Computed values

WCu4 [R-3m]; AM05; V/N 12.6 Å3/atom